Computed values

We ran HSE06 on a S-on-P substitution (next to 1 Al and 3 Ga) in Ga2AlBP4 (space group No. 156) (site fraction 1/16) and found that its ΔE_sub is 0.6 eV.
When a Sb-on-Sn substitution in Sc3BSn (space group No. 166) (site fraction 1/7) is calculated with SG4, the ΔE_sub is -0.4 eV.
We ran HSE06 on an As-on-Ge substitution in beta-molybdenum digermanide (space group No. 139) (site fraction 1/18) and found that its ΔE_sub is 0.3 eV.
We ran r2SCAN on a Cr-on-vanadium substitution in ZrVN2 (space group No. 141) (site fraction 1/8) (remark: not the ground state) and found that its ΔE_sub is 0.8 eV.
We ran MACE-MPA-0 (machine-learned potential) on a P-on-Sb substitution (3-fold site) in BaSb3 (space group No. 12) (site fraction 1/24) and found that its ΔE_sub is 0.3 eV.
We ran PBEsol on a Se-on-B substitution in Sc3TlB (space group No. 166) (site fraction 1/7) and found that its ΔE_sub is -2.6 eV.
We ran SevenNet-l3i5+D3(BJ) (machine-learned potential) on a Sn-on-Sb substitution (site 1 of 3) in In5GaP3Sb3 (space group No. 156) (site fraction 1/9) and found that its ΔE_sub is 0.3 eV.
When a Zn-on-In substitution (next to 4 As) in ordered InP0.5As0.5 (space group No. 31) (site fraction 1/16) is calculated with optB88-vdW (remark: doubtful: it includes the strain energy of another functional's geometry), the ΔE_sub is 0.6 eV.
When a Si-on-Bi substitution in SrZnBiF (space group No. 129) (site fraction 1/8) is calculated with SOGGA, the ΔE_sub is 0.1 eV.
When a Pt-on-Au substitution in Sc4AuGa3 (space group No. 123) (site fraction 1/4) is calculated with PBEsol, the ΔE_sub is -0.8 eV.
We ran HSE06 on a Na-on-Ca substitution in CaYCuSTe2 (space group No. 63) (site fraction 1/6) (remark: doubtful: it includes the strain energy of another functional's geometry) and found that its ΔE_sub is 2.4 eV.
We ran MACE-MPA-0 (machine-learned potential) on a Pd-on-Co substitution in Fe7Co2PtNi4 (space group No. 10) (site fraction 1/4) and found that its ΔE_sub is 0.0 eV.
We ran PBEsol on a Cu-on-Ta substitution in A15 Ta3Au (site fraction 1/24) and found that its ΔE_sub is 0.5 eV.
We ran r2SCAN on Ga substituting for Al (site 2 of 2) in Zn3Al2Sn3N8 (space group P-4) (1 in 4) and found that its ΔE_sub is 1.9 eV.
We ran AM05 on a Cd-on-Cu substitution in LuCu2O4 (space group No. 88) (site fraction 1/8) (remark: doubtful: it includes the strain energy of another functional's geometry) and found that its ΔE_sub is -0.3 eV.
When Fe substituting for Ge in NaGaGeS4 (space group I-4) (1 in 4) is calculated with WC (remark: doubtful: it includes the strain energy of another functional's geometry), the ΔE_sub is 1.3 eV.